Computed values

crystal, symmetry, case, method, remark, result
ordered In0.5Ga0.5Se, P3m1, "neutral missing selenium atom (site 2 of 4), relative to the pure elements, supercell of 32 atoms", PET-OMat-S+D3(BJ) (machine-learned potential), -, E_form 2.1 eV
AlNO2Zn2, Cmc21, "copper substitutional on zinc, 1 out of 12", DFT (PBEsol), -, energy of substitution 2.5 eV
Ba3Ca8Sr3, P-1, -, r2SCAN+rVV10, -, density of states within about 0.4 eV of the Fermi energy 1.254 states/eV per atom
La4Rh3, I-43d, "neutral lanthanum self-interstitial, 28-atom supercell, Rh-rich conditions", vdW-DF3-opt2, doubtful: it includes the strain energy of another functional's geometry, E_form 3.2 eV
AuGeLa, P-6m2, "(11-20)-oriented surface, 4.4 Å thick", HSE06 hybrid DFT, doubtful: it includes the strain energy of another functional's geometry, surface formation energy 1.2 J m⁻²
Mo4V3, I4/mmm, "(100)-oriented surface, 7.6 Å thick", r2SCAN meta-GGA, -, density of states within about 0.2 eV of the Fermi energy 0.904 states/eV per atom
Ir5MgMo4, P4/mmm, "(110)-oriented surface, 3.9 Å thick", SevenNet-l3i5 (machine-learned potential), -, surface formation energy 2.4 J m⁻²
AlCu2Se2Te, Cmc21, "(100)-oriented surface, 11.8 Å thick", vdW-DF2, -, density of states within about 0.2 eV of the Fermi energy 0.674 states/eV per atom
CaH2O2, P21/c, "neutral O vacancy (5-fold site), 40-atom cell, from the pure elements", r2SCAN meta-GGA, -, E_form 4.2 eV
IrNi5Zn4, P4/mmm, "(110)-oriented surface, 7.4 Å thick", r2SCAN meta-GGA, -, density of states within about 0.2 eV of the Fermi energy 0.678 states/eV per atom
FeMn4Ni5, C2/m, -, HSEsol, -, net magnetization 2.4 μB/atom
Ag2NaSe2Tl, P-3m1, "(11-20)-oriented surface, 8.9 Å thick", MS1, -, E_vac − E_VBM 4.5 eV